{"compound": "NiCu2In", "space_group": "P4/mmm", "method": "PBEsol", "density of states within about 0.2 eV of the Fermi level [states/eV per atom]": 0.479, "mean Fermi velocity [10⁵ m/s]": 5.969, "shear modulus (Hill average) [GPa]": 51.03, "Young's modulus (Hill average) [GPa]": 137.4, "elastic constant C11 [GPa]": 186.3, "elastic constant C12 [GPa]": 143.8}
{"compound": "TiVN", "space_group": "P3m1", "method": "r2SCAN+SOC", "density of states within about 0.2 eV of the Fermi level [states/eV per atom]": 0.376, "mean Fermi velocity [10⁵ m/s]": 2.421}
{"compound": "YAgCu", "space_group": "I4mm", "method": "LDA", "density of states within about 0.2 eV of the Fermi level [states/eV per atom]": 0.414, "mean Fermi velocity [10⁵ m/s]": 5.746}
{"compound": "Sc2Ni2Si", "space_group": "Immm", "method": "PBEsol", "density of states within about 0.2 eV of the Fermi level [states/eV per atom]": 0.801, "shear modulus (Hill average) [GPa]": 47.72, "Young's modulus (Hill average) [GPa]": 127.8, "Poisson's ratio (Hill average)": 0.339, "longitudinal speed of sound in a polycrystal [km/s]": 6.129, "transverse speed of sound in a polycrystal [km/s]": 3.025}
{"compound": "Ca2PtB", "space_group": "R3m", "method": "r2SCAN", "density of states within about 0.2 eV of the Fermi level [states/eV per atom]": 0.769, "Drude plasma energy (mean over directions) [eV]": 5.111, "Drude plasma energy (in the basal plane) [eV]": 5.943, "Drude plasma energy (along c) [eV]": 2.779, "resistivity times mean free path, ρλ (mean over directions) [10⁻¹⁶ Ω m²]": 12.20, "resistivity times mean free path, ρλ (in the basal plane) [10⁻¹⁶ Ω m²]": 9.291}
{"compound": "TiNbO4", "space_group": "I-4m2", "system": "uniaxial strain ∥ [001]: +2%", "method": "optB88-vdW+SOC", "density of states within about 0.2 eV of the Fermi level [states/eV per atom]": 0.633, "largest spin moment on one atom [μB]": 0.455, "largest orbital moment on one atom, in size [μB]": 0.017}
{"compound": "HfZr2Pt3Ga3", "space_group": "Amm2", "method": "HSE06", "density of states within about 0.2 eV of the Fermi level [states/eV per atom]": 0.171}
{"compound": "TiRhCu2", "space_group": "P4/nmm", "method": "LDA", "density of states within about 0.2 eV of the Fermi level [states/eV per atom]": 0.663}
{"compound": "WTaGeSi3", "space_group": "Amm2", "method": "HSE06", "density of states within about 0.2 eV of the Fermi level [states/eV per atom]": 0.198}
{"compound": "TaTi2SiC4", "space_group": "P3m1", "method": "WC", "density of states within about 0.2 eV of the Fermi level [states/eV per atom]": 0.287}
{"compound": "Sc2S", "space_group": "P63/mmc", "system": "in the unit cell of Sc2Se", "method": "r2SCAN+rVV10", "density of states within about 0.2 eV of the Fermi level [states/eV per atom]": 1.662}
{"compound": "V2GaC", "space_group": "P63/mmc", "system": "+1.2% uniaxial strain along [11-20]", "method": "HSE06", "density of states within about 0.2 eV of the Fermi level [states/eV per atom]": 0.418, "energy relative to the unstrained cell [meV/atom]": 1.745, "uniaxial stress, positive in tension [GPa]": 3.917}
{"compound": "NbMo5", "space_group": "Cmmm", "method": "optPBE-vdW", "density of states within about 0.2 eV of the Fermi level [states/eV per atom]": 0.555}
{"compound": "NbMoN", "space_group": "P4/nmm", "system": "biaxially strained by -1% in the (001) plane", "method": "BLYP", "density of states within about 0.2 eV of the Fermi level [states/eV per atom]": 0.321, "energy relative to the unstrained cell [meV/atom]": 4.672, "mean in-plane stress, positive in tension [GPa]": -5.814}
{"compound": "hexagonal close-packed titanium", "method": "HSE03", "density of states within about 0.2 eV of the Fermi level [states/eV per atom]": 0.644, "mean Fermi velocity [10⁵ m/s]": 3.871}
{"compound": "HfSnSe2Te2", "space_group": "P-3m1", "system": "-3.6% strain along [0001], no Poisson relaxation", "method": "HSE12s", "density of states within about 0.2 eV of the Fermi level [states/eV per atom]": 0.116}